{"compound": "BaSr2RhO5", "space_group": "Immm", "system": "(010) surface, 5.9 Å film", "method": "r²SCAN+D3(BJ)-ATM", "specific surface energy [J m-2]": 1.5}
{"compound": "LaZrPd2", "space_group": "P4/mmm", "method": "DFT (LDA)", "remark": "doubtful: it includes the strain energy of another functional's geometry", "enthalpy of formation [eV/atom]": -0.6}
{"compound": "Nb3S4", "space_group": "No. 176", "system": "Sn atom occupying a Nb lattice site (SnNb), 1 out of 12", "method": "DFT-PBEsol", "substitution energy E_sub [eV]": 3.6}
{"compound": "Co5Pt2", "space_group": "No. 12", "system": "(001) surface, 11.4 Å thick", "method": "HSEsol", "workfunction [eV]": 4.5}
{"compound": "Zr3Ga7", "space_group": "No. 12", "method": "PET-OMat-S (machine-learned potential)", "mean atomic volume [Å³/atom]": 18}
{"compound": "Pd8AuSn2", "space_group": "No. 12", "method": "PET-OMAD-S (machine-learned potential)", "enthalpy of formation [eV/atom]": -0.4}
{"compound": "PtMn", "space_group": "P4/mmm", "system": "Ni substituting for Mn, 1 in 16", "method": "DFT-PBEsol", "electronic DOS in a window of about ±0.4 eV centered on the Fermi energy [states/eV per atom]": 0.699, "spin polarization P close to the Fermi level [%]": 7.25, "total magnetization of the cell [μB]": 3.04, "highest spin magnetic moment among all atomic sites [μB]": 3.508}
{"compound": "Ca3Ga2Ge2", "space_group": "Immm", "system": "(010) surface, 11.1 Å film", "method": "BEEF-vdW", "remark": "doubtful: it includes the strain energy of another functional's geometry", "specific surface energy [J m-2]": 1.0}
{"compound": "Hf2O", "system": "(001) slab, ~8 Å thick, outermost Hf replaced by Ti", "method": "hybrid DFT (HSE06)", "electronic DOS in a window of about ±0.2 eV centered on the Fermi energy [states/eV per atom]": 0.623}
{"compound": "ordered SnSe0.75S0.25Te", "space_group": "No. 8", "method": "vdW-DF3-opt2", "remark": "doubtful: it includes the strain energy of another functional's geometry", "excess enthalpy over a mechanical mixture of P21/m SnSTe and P21/m SnSeTe [meV per atom]": 0.492}
{"compound": "dizirconium silicide", "space_group": "No. 140", "system": "Sb atom occupying a Si lattice site (SbSi), 1 out of 8", "method": "DFT (r2SCAN)", "unit cell dimension a [Å]": 6.662, "c-axis lattice parameter [Å]": 5.355, "average bond length at the dopant site (10 nearest neighbors) [Å]": 2.885, "change in cell volume per atom [%]": 2.091}
{"compound": "CaVB4", "space_group": "No. 191", "system": "Ti atom occupying a vanadium lattice site (Ti_V), 1 out of 4", "method": "optB88-vdW", "electronic DOS in a window of about ±0.4 eV centered on the Fermi energy [states/eV per atom]": 0.337}